Compound & Symmetry & Method & Calculated band gap E$_{g}$ [eV] \\
\hline
CaSb$_{2}$F$_{12}$ & P$\bar{1}$, triclinic & HSE06+D3 & 7.4 \\